{"compound": "self-diffusion along the Σ9 (221)[11̄0] symmetric tilt GB in fcc Ag", "method": "DFT (r2SCAN)", "remark": "this method missed its lab check; may depend on the cell's width", "migration barrier of the Ag self-interstitial (along [11-4]) [eV]": 0.37}